formula, space group, theory, result, measured
AgMgZnF6, C2/c, r²SCAN shifted to the HSE06 gap, "RI at 589 nm (vibration direction 33° from a) 1.70; index of refraction for b-polarized light (589 nm) 1.70; refractive index (589 nm, 34° from c) 1.80", -
LaAuN, "I4/mmm, no. 139", r²SCAN shifted to the HSE06 gap, RI at 589 nm (polarization ⊥ c) 2.70; index of refraction along c at a wavelength of 589 nm 3.84, -
CsRb2Bi2Br9, "P-3m1, no. 164", r²SCAN shifted to the HSE06 gap + spin-orbit coupling, RI at 589 nm (polarization ⊥ c) 2.36; index of refraction along c at a wavelength of 589 nm 2.39, -
KGe3TaO9, "P-6c2, no. 188", r²SCAN shifted to the HSE06 gap, RI at 589 nm (polarization ⊥ c) 1.72; index of refraction along c at a wavelength of 589 nm 1.75, -
Pb4La2O7, "P-1, no. 2", r²SCAN+rVV10 shifted to the HSE06 gap, "refractive index (589 nm, 11° from c) 2.33; RI at 589 nm (vibration direction 33° from a) 2.38; refractive index at 589 nm in a direction 58° from the b axis 2.42", -
Na2Hf(BO3)2, "R-3, no. 148", r²SCAN shifted to the HSE06 gap, RI at 589 nm (polarization ⊥ c) 1.73; index of refraction along c at a wavelength of 589 nm 1.67, -
YbAgF4, "I4/mcm, no. 140", r²SCAN shifted to the HSE06 gap, RI at 589 nm (polarization ⊥ c) 1.66; index of refraction along c at a wavelength of 589 nm 1.78, -
YbCl2, "Pbca, no. 61", r²SCAN shifted to the HSE06 gap, refractive index na at 589 nm 1.88; index of refraction for b-polarized light (589 nm) 1.88; index of refraction along c at a wavelength of 589 nm 1.89, -
Nd3RuO7, "Amm2, no. 38", r²SCAN shifted to the HSE06 gap, refractive index na at 589 nm 2.42; index of refraction for b-polarized light (589 nm) 2.44; index of refraction along c at a wavelength of 589 nm 2.40, -
TlIBr4, "C2/c, no. 15", r²SCAN+rVV10 shifted to the HSE06 gap, "refractive index (589 nm, nearly ⊥ ab plane) 2.58; index of refraction for b-polarized light (589 nm) 2.61; RI at 589 nm (vibration direction 5° from a) 3.49", -
Sr3LaCu4O8, "Pmc21, no. 26", r²SCAN shifted to the HSE06 gap, refractive index na at 589 nm 2.38; index of refraction for b-polarized light (589 nm) 2.61; index of refraction along c at a wavelength of 589 nm 2.60, -
C8H12N2O6, "P21/c, no. 14", r²SCAN+rVV10 shifted to the HSE06 gap, "RI at 589 nm (vibration direction 17° from a) 1.61; index of refraction for b-polarized light (589 nm) 1.79; refractive index (589 nm, 25° from c) 1.86", -
Ac2AgUS6, R3, r²SCAN+rVV10 shifted to the HSE06 gap, RI at 589 nm (polarization ⊥ c) 2.85; index of refraction along c at a wavelength of 589 nm 2.77, -
LiSrBr3, "C2/c, no. 15", r²SCAN+rVV10 shifted to the HSE06 gap, "n(589 nm) nearly ⊥ bc 1.78; index of refraction for b-polarized light (589 nm) 1.78; refractive index (589 nm, 6° from c) 1.80", -
Cs2Ge2Se5, "C2/c, no. 15", r²SCAN+rVV10 shifted to the HSE06 gap, "refractive index (589 nm, 28° from c) 2.34; index of refraction for b-polarized light (589 nm) 2.36; RI at 589 nm (vibration direction 46° from a) 2.39", -
SrAg2GeSe2S2, C2, r²SCAN shifted to the HSE06 gap, refractive index at 589 nm normal to the bc plane 2.58; index of refraction for b-polarized light (589 nm) 2.83; index of refraction along c at a wavelength of 589 nm 2.86, -
ZnPt(CN)4, "P42/mcm, no. 132", r²SCAN shifted to the HSE06 gap + spin-orbit coupling, RI at 589 nm (polarization ⊥ c) 1.68; index of refraction along c at a wavelength of 589 nm 1.83, -
Eu2GeRuO8, "P1, no. 1", r²SCAN shifted to the HSE06 gap, "RI at 589 nm (vibration direction 55° from a) 2.63; refractive index at 589 nm in a direction 33° from the b axis 2.92; refractive index (589 nm, 29° from c) 3.04", -
C12H12CuN4O4, C2/c, r²SCAN+rVV10 shifted to the HSE06 gap, "index of refraction for b-polarized light (589 nm) 1.74; RI at 589 nm (vibration direction 33° from a) 1.76; refractive index (589 nm, 36° from c) 1.88", -
C10H6OS2, "P212121, no. 19", r²SCAN+rVV10 shifted to the HSE06 gap, refractive index na at 589 nm 1.96; index of refraction for b-polarized light (589 nm) 2.24; index of refraction along c at a wavelength of 589 nm 2.22, -
Tl2LaTbSe4, "P2/m, no. 10", r²SCAN+rVV10 shifted to the HSE06 gap, index of refraction for b-polarized light (589 nm) 2.95; refractive index na at 589 nm 2.95; index of refraction at 589 nm for light polarized perpendicular to the ab-plane 3.01, -
Cs2Mn3S4, C222, r²SCAN+rVV10 shifted to the HSE06 gap, refractive index na at 589 nm 2.29; index of refraction for b-polarized light (589 nm) 2.15; index of refraction along c at a wavelength of 589 nm 2.29, -
Sr2YCu2FeO7, "Ima2, no. 46", r²SCAN+U shifted to the HSE06 gap, refractive index na at 589 nm 2.04; index of refraction for b-polarized light (589 nm) 2.49; index of refraction along c at a wavelength of 589 nm 2.48, -
NaAg2CeCl8, P2/m, r²SCAN+rVV10 shifted to the HSE06 gap, "index of refraction for b-polarized light (589 nm) 2.03; n(589 nm) nearly ⊥ bc 2.01; refractive index (589 nm, 3° from c) 2.01", -
Ba5Re3O15(NO3), "P63cm, no. 185", r²SCAN shifted to the HSE06 gap, RI at 589 nm (polarization ⊥ c) 2.06; index of refraction along c at a wavelength of 589 nm 1.95, -
HgGaSBr, P3m1, r²SCAN+rVV10 shifted to the HSE06 gap, RI at 589 nm (polarization ⊥ c) 2.89; index of refraction along c at a wavelength of 589 nm 2.75, -
CsCuC2, P42/mmc, r²SCAN shifted to the HSE06 gap, RI at 589 nm (polarization ⊥ c) 2.10; index of refraction along c at a wavelength of 589 nm 1.71, -
BeSb2, "C2/c, no. 15", r²SCAN+rVV10 shifted to the HSE06 gap, "RI at 589 nm (vibration direction 41° from a) 4.38; index of refraction for b-polarized light (589 nm) 4.37; refractive index (589 nm, 22° from c) 4.49", -
RbPbClF2, "Cmcm, no. 63", r²SCAN shifted to the HSE06 gap + spin-orbit coupling, refractive index na at 589 nm 1.77; index of refraction for b-polarized light (589 nm) 1.77; index of refraction along c at a wavelength of 589 nm 1.80, -
MnGe6Se8, R-3, r²SCAN+rVV10 shifted to the HSE06 gap, RI at 589 nm (polarization ⊥ c) 4.71; index of refraction along c at a wavelength of 589 nm 3.29, -
Al2CO, "I-42d, no. 122", r²SCAN shifted to the HSE06 gap, RI at 589 nm (polarization ⊥ c) 2.31; index of refraction along c at a wavelength of 589 nm 2.27, "Al2CO (hexagonal, P63mc): refractive index = 2.11 (at 589 nm, in the basal plane), refractive index = 2.16 (at 589 nm, along c)"
NaVO2(IO3)2·H2O, "P21, no. 4", r²SCAN+rVV10 shifted to the HSE06 gap, "index of refraction for b-polarized light (589 nm) 1.96; n(589 nm) nearly ⊥ bc 2.04; refractive index (589 nm, 5° from c) 2.11", -